Calculated properties

Compound  System  Theory  Remark  Result
Ge dangling-bond defect of the Ge_2O≡Ge type near the interface of Al₂O₃ on Ge(001)  0.3 Å into the Ge from interface 2, the lower (001) face of Ge against Al2O3, total charge 0, reaction: Ge-H → H in one of that atom's back bonds  HISS  one path at one site in one model; the bonds that change differ from those named; not checked against measurements  forward energy barrier 1.34 eV
In-Ga-O in the amorphous phase (In:Ga at. ratio 1:2)  Ga atom (bonded to 5 O; 2.87 Å from the defect) at an O vacancy holding one H (charge +1; as H on metal; the missing O was bonded to 3 Ga; nearest metals Ga at 1.9 Å, Ga at 2.3 Å, Ga at 2.7 Å, Ga at 2.9 Å and Ga at 2.9 Å)  LAK on r2SCAN geometries  such values missed their lab check; a learned potential made the glass  ⁷¹Ga quadrupolar coupling constant C_Q -10.1 MHz
Rh(111) with no preadsorbed species  band of the antisymmetric C-H stretch of CH3 bonded to In (4 modes per cell) at the reacting site after the step InMe3 → InMe2* + Me*, lateral cell size 1.0 nm²  rev-vdW-DF2  not checked against measurements; the product may have lower forms  integrated IR absorption intensity per cell, polarised along the surface normal 4.5 km/mol
gaseous Ni(MeCp)(OH)  name: hydroxo(methylcyclopentadienyl)nickel  G0W0@ωB97X-D3(BJ)//ωB97X-D3(BJ)  not checked against measurements  IE of occupied level 31, numbered from the top with degenerate levels merged 27.4 eV; IE of occupied level 32, numbered from the top with degenerate levels merged 28.9 eV
hydroxylated wurtzite ZnO(0001), with 5.6 bridging OH per nm²  surface Zn atom (bonded to 4 O; 1.4 Å below the adsorbate-free surface's top heavy atom) beside intact adsorbed ZnEt2, coverage 0.92 per nm²  HSE06 ΔSCF on r2SCAN+rVV10 geometries  its lab check passed, but had no case like this; the slab has an unscreened polarization field; the slab's own field lowers the top's lines by roughly 0.2 eV against the substrate's; at best metastable, as a reacted form is lower; a bond of the surface opens  binding energy offset of the zinc 2p3/2 photoemission peak from the substrate's own peak 0.53 eV
Ge on Si's site near the interface of SiO2 on Si0.75Ge0.25(001) strained to Si  a-SiO₂ side, 3.3 Å from interface 2, site with 4 O nearest neighbors  HSE  one site in one model; shallow levels aren't counted  stable charge state for E_F from E_V to E_C in Si₀.₇₅Ge₀.₂₅ 0.00 e
N_O + H near the interface of amorphous SiO₂ on amorphous InGaZnO₄  at a depth of 3.0 Å in amorphous InGaZnO₄ from interface 1  HSE  one site in one model; includes a wider rearrangement of the stack; the passivant doesn't stay bonded at the defect; not checked against measurements  detachment energy of hydrogen as a free atom, with the charge state staying at +2 4.10 eV
carbon interstitial (C_i) in the vicinity of the SiO₂–4H-SiC(11̄00) interface  0.9 Å into the 4H-SiC from interface 1, bonded to 3 C at charge +2, bonded to 3 C + 1 Si at charge -2  HSE  one site in one model; includes a wider rearrangement of the stack; the defect moves or rebonds away from this site; this method missed its lab check  effective U for charge state +1 1.04 eV; effective U for charge state 0 1.35 eV; effective U for charge state -1 0.49 eV